DFT results

* In3Al2N5 (Imm2): PBEsol enthalpy of formation -0.53 eV per atom
* SrHgF4 (P4/mmm): BLYP enthalpy of formation -3.14 eV per atom
* Ti2TaV3C4 (C2, No. 5): HSE06 enthalpy of formation -0.78 eV per atom
* CrHfAs2 (P-3m1, No. 164): AM05 (remark: doubtful: it includes the strain energy of another functional's geometry) enthalpy of formation -0.54 eV per atom
* MgAgZn2Se4 (I-42m, No. 121): r²SCAN+SOC enthalpy of formation -0.72 eV per atom
* TiZr2N3 (P63/mmc, No. 194): TM (remark: doubtful: it includes the strain energy of another functional's geometry) enthalpy of formation -1.61 eV per atom
* Cu4ZrS4 (I-42m, No. 121): HSE06 enthalpy of formation -0.76 eV per atom
* RbOsF6 (R-3m): r²SCAN+D3(BJ) enthalpy of formation -2.42 eV per atom
* AlGeP (P3m1, No. 156): r²SCAN enthalpy of formation -0.44 eV per atom
* CdSnTeO6 (P312, No. 149): RPA@r²SCAN enthalpy of formation -1.46 eV per atom
* In3AuSb4 (I-42m, No. 121): PET-OMAD-S (machine-learned potential) enthalpy of formation 0.05 eV per atom
* TaCo2Ni (P4/mmm, No. 123): PET-OMat-S (machine-learned potential) enthalpy of formation -0.29 eV per atom
* LuTaGe4 (Amm2): SCAN+rVV10 enthalpy of formation -0.39 eV per atom
* WRh3 (P63/mmc): HSE06 enthalpy of formation -0.35 eV per atom
* LaPd2Ga3 (P6/mmm): BLYP enthalpy of formation -0.66 eV per atom
* Al3Rh2 (P-3m1, No. 164): HSE06 enthalpy of formation -1.01 eV per atom
* MgBeCu2F8 (P-1, No. 2): PBEsol enthalpy of formation -2.33 eV per atom
* AlGaTe2 (Cm, No. 8): PET-OMat-S+D3(BJ) (machine-learned potential) enthalpy of formation -0.32 eV per atom
* CsAuF5 (C2/m): PBEsol (remark: doubtful) enthalpy of formation -1.64 eV per atom
* Rb2PbZnF6 (Fm-3m, No. 225): PET-MAD-S 1.6+D3(BJ) (machine-learned potential) enthalpy of formation -2.79 eV per atom
* Ge3S2Se4 (P3m1): MS0 (remark: doubtful: it includes the strain energy of another functional's geometry) enthalpy of formation -0.12 eV per atom
* Ti2Mo2CN (Imm2, No. 44): SG4 enthalpy of formation -0.66 eV per atom
* CsNaSn2Cl6 (R3): r²SCAN enthalpy of formation -1.56 eV per atom
* Ba2Sr2Pd (P4/mmm, No. 123): rMS-RPBEl enthalpy of formation -0.24 eV per atom